Simulation summary

Compound, Symmetry, Functional, C_abs/V of a small sphere in water (400–700 nm) [μm²/μm³], C_abs/V of a small sphere in water (700–1350 nm) [μm²/μm³]
CuPd4La2P3, P-4m2, r2SCAN, 16, 7.9
Pd2MgAs, Cmcm, r2SCAN, 21, 6.2
InY2CaO, P4/mmm, r2SCAN, 20, 3.9
ScHfPd4Ga2, P-6m2, r2SCAN, 17, 6.9
Y6RuCu5, Cmmm, r2SCAN, 25, 8.6
IrPd3B2, C2/m, r2SCAN, 17, 5.4
AuFeHf2, P4/mmm, r2SCAN, 17, 6.9
Li2As, P-62c, r2SCAN, 4.6, 5.3
Ga2Rh2ScLa, P-3m1, r2SCAN, 18, 5.7
Pd2ZrIn, P63/mmc, r2SCAN, 12, 9.7
ReLaBa2O6, Fm-3m, r2SCAN, 0.39, 0.75
Al2NbTi, I-4m2, r2SCAN, 13, 5.0
Cu3TiTe2Se2, Cmm2, r2SCAN, 9.8, 7.8
PbAuSm, P6_3/mmc, r2SCAN, 16, 5.3
MgSc4, I4/m, r2SCAN, 25, 6.8
Ba2SrYO4, P2/m, r2SCAN, 7.5, 37